DFT results

We ran r2SCAN+rVV10 on Pm-3m NbIr3(110) on Pnma YScO3(100) and found that its shortest nearest-neighbor distance across the interface is 1.96 Å and its dipole potential step across the interface is 0.567 eV.

When the cubic AuZn(100)/orthorhombic GeAsSe(001) interface is calculated with r2SCAN+rVV10, the shortest nearest-neighbor distance across the interface is 2.44 Å and the dipole potential step across the interface is -0.251 eV.

When trigonal SiO2(10-10) covered by monoclinic YTaO4(001) is calculated with r2SCAN+rVV10 with HSE06 band edges, the valence band lineup (YTaO4 measured from SiO2) is 1.40 eV and the conduction band lineup (YTaO4 measured from SiO2) is -0.832 eV.

When the hexagonal Nb3Se4(11-20)/cubic Cu(100) interface, lattice match 2 is calculated with r2SCAN+rVV10, the work of separation is 1.31 J/m^2, the shortest nearest-neighbor distance across the interface is 2.29 Å and the work function difference (Nb3Se4 minus Cu) is 0.0735 eV.